Calculated properties

Calculations on AlGaP2O8 [C2, #5] with TPSS (remark: doubtful: it includes the strain energy of another functional's geometry) yield an energy of mixing from GaPO4 and AlPO4 in the C2221 structure of 0.489 meV/atom.